Calculated properties

PBEsol (partly with r²SCAN force constants) + T-matrix and Boltzmann transport predicts that C-site Be (Be$_{C}$) in 3C-SiC (+4 charge state, Be relaxes to an interstitial-like position next to the vacated site, phonon scattering by free carriers not included) (remark: the same calculation in r2SCAN missed its lab check on dopants that give free carriers; the defect's scattering is probably a little low; may not be converged in the phonon mesh; from a small supercell, whose images affect the defect strongly) has a phonon thermal conductivity at 300 K and a defect density of 1 × 10¹⁷ cm⁻³ of 481 W/mK, a phonon heat conductivity for 1 × 10¹⁸ defects per cubic centimetre at 300 K of 466 W/mK, a phonon thermal conductivity at 300 K and a defect density of 1 × 10¹⁹ cm⁻³ of 378 W/mK, a κ$_{latt}$(300 K) at a defect concentration of 1×10²⁰ cm⁻³ of 205 W/mK and a k$_L$ (300 K, defect conc. 1e21 cm⁻³) of 87.2 W/mK. r²SCAN + T-matrix and Boltzmann transport predicts that Ga-site As (As$_{Ga}$) in cubic GaP (defects of charge +2 at 1 × 10²⁰ cm⁻³, no scattering by free electrons or holes) (remark: this method missed its lab check on dopants that give free carriers; the defect's scattering is probably a little low) has a lattice contribution to thermal conductivity at 300 K including boundary scattering with L$_b$ = 20 nm of 7.05 W/mK, a lattice contribution to thermal conductivity at 300 K including boundary scattering with L$_b$ = 100 nm of 17.9 W/mK and a lattice contribution to thermal conductivity at 300 K including boundary scattering with L$_b$ = 1000 nm of 45.0 W/mK.